When the reaction Ge-O + HCl → Ge-Cl + H-O of one molecule with one Ge-O bond in GeO2 in the amorphous state (for one 1.75 Å Ge–O bond chosen for its low-energy transition state, attacked Ge coordinated by 4 O, leaving O by 2 Ge, Ge–O–Ge angle 128°) is calculated with PBE0-D3(BJ) on r²SCAN+rVV10 geometries (remark: a learned potential made the glass; the highest of 2 saddles; a higher saddle may lie on the way), the theoretical electronic gap of the cell at k = 0 in the transition state (TS) is 5.31 eV.
When the reaction Ti-O + HF → Ti-F + H-O of one molecule with one Ti-O bond in SrTiO3 in the amorphous state (one representative 1.8 Å bond forming angles of 109°, 114° and 124° at O, with 4 O ligands on the attacked Ti and 1 Ti and 3 Sr on the leaving O) is calculated with PBE0-D3(BJ) on r²SCAN+rVV10 geometries (remark: a learned potential made the glass), the theoretical HOMO–LUMO gap at Γ of the initial molecule-free cell is 5.25 eV.